Simulation summary

Q: What does LDA give for (La, Al) co-substituted perovskite CaTiO3 (2 La on Ca sites and 2 Al on Ti sites per 8 formula units) (one quasi-random cell, stress-free, space group P1, pseudocubic axes a ≤ b ≤ c) (remark: the same calculation in r2SCAN+rVV10 missed its lab check; the perovskite cell's tilts and polarity may come from its cation order; the cell is polar, so this may be a frozen ferroelectric's response)?
A: The soft-mode wavenumber along c is 97 cm^-1.